MgNaO4V [Cmcm] / r²SCAN+U / static dielectric constant: 13
MoO2Zn [C2/m], carriers: both / HSE06 with spin-orbit coupling where it matters, at 300 K (remark: without spin-orbit coupling) / conduction-band DOS effective mass from HSE06: 0.42 m0 / density of states effective mass of holes calculated with the HSE06 hybrid functional: 4.08 m0
A15 GaNb3, (110) slab / DFT (r2SCAN) / E_surf: 2.2 J/m²
Ge2RhSr [Cmcm], (110) slab / DFT (r2SCAN) / electron work function: 2.8 eV